{"compound": "Al3V2", "space_group": "C2/m", "system": "-2% strain applied along the [001] axis", "method": "r²SCAN", "cell volume per atom [Å³/atom]": 14}